r²SCAN gives HfZr₃O (R3) a formation energy of -1.22 eV per atom.